DFT results

- bare monoclinic ZrO2(-111), surface Zr atom (bonded to 6 O, and to Br of the adsorbate; 1.3 Å below the adsorbate-free surface's top heavy atom; one of 3 alike) beside reacted SiBr4 (split into Br3Si (on O and Zr) and Br (on Zr)), coverage 0.75 per nm²: PBEsol ΔSCF on r2SCAN+rVV10 geometries (remark: its lab check passed, but had no case like this; other products may be lower; less sure for a transition metal in a compound) Zr 3d5/2 chemical shift referenced to the substrate's own Zr 3d5/2 line -0.05 eV